TiPdNiAl [F-43m] was studied in r2SCAN, where its lattice constant a equals 6.045 Å.